DFT results

Hg$_5$O$_4$Br$_2$ (No. 72), (010) face by r²SCAN → ionization energy 6.20 eV
La$_6$N$_5$ (No. 12) by r²SCAN → magnetization M 0.10 μ_B/atom
Nd6Zn5 (I4/mmm), wavelength: 633, thickness: 10 by PBEsol, from the optical spectrum → intraband plasma energy ħω_p 3.33 eV
As$_2$OS$_2$ (No. 2), (20$\bar{1}$) face by r2SCAN+D4 (remark: may be polar) → surface energy 0.27 J m⁻²
CeHf$_7$O$_{16}$ (No. 1) by r²SCAN → modulus of rigidity (G) 105 GPa, Young modulus 270 GPa
RhSbTe (No. 198) by r²SCAN → D$_{calc}$ 8.73 g/cm3, energy relative to the most stable decomposition products -59 meV atom⁻¹, crystal binding energy relative to isolated atoms 3.97 eV per atom; vs observed: RhSbTe (pyrite type): density = 8.96 g/cm³ (298 K, X-ray density)
Fe$_7$Si$_4$O$_{16}$ (No. 14) by r2SCAN+U → maximum atomic magnetic moment μ$_{max}$ 3.99 Bohr magnetons, magnetisation μ$_{0M}$ 0.00 T, min(E$_{non}$-FM) − E$_{FM}$ -37 meV per magnetic atom
LiSbTe$_2$ (No. 166) by r2SCAN+rVV10 → D$_{calc}$ 5.68 g/cm3, energy relative to the most stable decomposition products 24 meV atom⁻¹, crystal binding energy relative to isolated atoms 2.86 eV per atom
SrRh$_2$Ga$_2$ (No. 70), (101) face by r²SCAN → surface energy 1.16 J m⁻²
half-Heusler NbCoSb by PBEsol → modulus of rigidity (G) 66 GPa, Young modulus 176 GPa
Sc$_3$SnC (No. 221) by r²SCAN → formation energy per atom -0.89 eV per atom
Mg$_3$WO$_6$ (No. 148) by HSE06 → HSE06 maximum zone-center phonon frequency without the non-analytical term correction 878 1/cm, HSE06 I$_{IR}$ of the most intense line 2192 km/mol per formula unit, volume-normalised total infrared band strength at the HSE06 level 88.99 km/mol per Å³, fraction of the total IR intensity in the strongest line (HSE06) 23 %
Sm$_2$MnRhO$_6$ (No. 2) by r²SCAN → modulus of rigidity (G) 66 GPa, Young modulus 179 GPa
MgZnSe$_2$ (No. 115) by r2SCAN+rVV10 → volume 24.2 Å³ per atom
Ta$_5$B$_6$ (No. 65) by r²SCAN → magnetization M 0.00 μ_B/atom
Na$_2$LiInP$_2$ (No. 72) by HSE06 → formation energy per atom -0.53 eV per atom
YMg$_2$In$_3$ (No. 123), spin-orbit: if heavy by r²SCAN → 300 K resistivity of 8-nm-wide square nanowires from r2SCAN, corrected for spin-orbit interaction where applicable 35.4 micro-ohm cm
cesium hexafluoroplatinate(IV) (No. 164) by the Bethe-Salpeter equation for an X-ray absorption spectrum (on r2SCAN's bands) → BSE-calculated cross-section σ at the first peak of the fluorine K-edge NEXAFS spectrum 2.02 Mb
Hf$_5$Sn$_3$ (No. 193), (10$\bar{1}$0) face by r2SCAN+rVV10 → work function Φ 4.43 eV
cubic spinel zinc gallate by HSE06 → aa component of the lattice thermal conductivity tensor at 300 K (phonon Boltzmann equation, DFT-HSE06) 23.29 W/m-K, κ$_{ph}$,b (300 K, HSE06 BTE) 23.29 W/m-K, lattice part of the thermal conductivity parallel to c at 300 K (Boltzmann transport theory, HSE06 hybrid DFT) 23.29 W/m-K, cutoff MFP giving half of the total lattice thermal conductivity at 300 K by the BTE with the HSE06 hybrid functional 182.1 nm, Tr(κ$_L$)/3 of the isotope-pure crystal at 300 K from the phonon Boltzmann equation with HSE06 23.66 W/m-K, τ$_{4ph}$⁻¹/τ$_{tot}$⁻¹ for heat-carrying phonons at T = 300 K (HSE06, Boltzmann equation) 4.3 %; vs observed: thermal conductivity = 22.1 W/(m K) (spinel, single crystal, 298 K)
α-zinc chloride by HSE06+D3 → theoretical electronic band gap 5.57 eV
CaPbTeO6 (P312) by r²SCAN → maximum directional lattice thermal conductivity at 300 K from the Boltzmann transport equation with r2SCAN 6.53 W/m-K
scandium hydroxide (No. 148) by r²SCAN → incompressibility 77 GPa
Y$_3$CuO (No. 63) by r²SCAN → formation energy per atom -1.35 eV per atom